Q: What does GGA-PBE give for Ba2Cr2CuP4 in Ibam, orthorhombic?
A: The E_f is -0.69 eV/atom.

Task: estimate the rSCAN result for ruthenium monosilicide in P-6m2, hexagonal.
Answer: E_f -0.45 eV/atom
Measurements on RuSi (phase not stated) find a formation enthalpy of -84.098 kJ/mol.

Q: What does r²SCAN give for AsGePt in F-43m, cubic?
A: The E_f is -0.21 eV/atom.

Task: estimate the revPBE result for magnesium tin nitride in P3m1, trigonal.
Answer: E_f -0.10 eV/atom

Q: What does GGA-PBE give for AgCu2Sn in Pm, monoclinic?
A: The E_f is 0.04 eV/atom.

Task: estimate the vdW-DF-cx result for Ba2O9SrZr3 in Pmm2, orthorhombic (remark: doubtful: it includes the strain energy of another functional's geometry).
Answer: E_f -3.68 eV/atom

Task: estimate the PET-OMAD-S (machine-learned potential) result for AsBrHgZn in R3m, rhombohedral.
Answer: E_f -0.26 eV/atom

Task: estimate the PET-OMat-S (machine-learned potential) result for AlB2InN4 in P3m1, trigonal.
Answer: E_f -0.38 eV/atom